trigonal Ba$_2$SrS$_3$ (barium strontium sulfide) [P$\bar{3}$m1, #164], (10$\bar{1}$0) facet, slab thickness = 3.8 Å
functional: LDA
ionization energy: 3.72 eV

Na3GaI4 [I4/mmm], (100) surface, 12.8 Å film
functional: r2SCAN
ionization energy: 5.08 eV

Ge$_3$O$_4$, slab model of the (010) surface, ~12 Å thick, outermost O replaced by S
functional: HSE06
ionization energy: 5.43 eV

(110) tetragonal Mg$_2$SeTe surface [P4/mmm, #123], slab thickness = 11.4 Å
functional: PBEsol
ionization energy: 5.24 eV

orthorhombic Ga$_2$Te$_5$ (gallium telluride) [Cmc2$_1$, #36], 2D form, N = 2 layers
functional: HSE12s
remark: doubtful
ionization energy: 5.29 eV

Rb2CaZn2S4 [C2/m], (010) surface, 5.9 Å film
functional: HSE06
ionization energy: 4.17 eV

V$_2$Se$_3$ (vanadium selenide), 2D form
functional: r2SCAN+SOC
ionization energy: 5.15 eV

SrSiAs$_2$, slab model of the (110) surface, with a thickness of about 10 Å, orientation given in the ordered crystal's own axes
functional: r2SCAN
ionization energy: 4.43 eV

(010) monoclinic FrAsH surface [C2/m, #12], slab thickness = 8.6 Å
functional: r2SCAN
ionization energy: 2.48 eV

(010) monoclinic KHO surface [P2$_1$/c, #14], slab thickness = 7.9 Å
functional: r2SCAN
ionization energy: 4.21 eV

hexagonal SrCuAs (strontium copper arsenide) [P6$_3$/mmc, #194], (11$\bar{2}$0) facet, slab thickness = 6.3 Å
functional: LDA
ionization energy: 3.98 eV

LaAuO [P4/nmm], (101) surface, 7.0 Å film
functional: PBEsol
ionization energy: 4.00 eV

MgV2Cl6 [C2/m], sheet, 1 layer
functional: rVV10
remark: not the ground state
ionization energy: 4.89 eV

HgTlCl (mercury thallium chloride), slab model of the (100) surface, ca. 9 Å thick, in the ordered crystal's own setting, outermost Cl sites occupied by F
functional: r2SCAN
ionization energy: 5.02 eV

(110) orthorhombic InAlBP$_3$ surface [Pmn2$_1$, #31], slab thickness = 10.5 Å
functional: PBEsol
ionization energy: 4.92 eV

(010) monoclinic SrCO$_3$ surface [P2$_1$/m, #11], slab thickness = 5.1 Å
functional: TPSS
ionization energy: 6.21 eV